Simulation summary

B1WC run on MgN2Zr (R-3m) finished: calculated smallest direct gap = 3.259 eV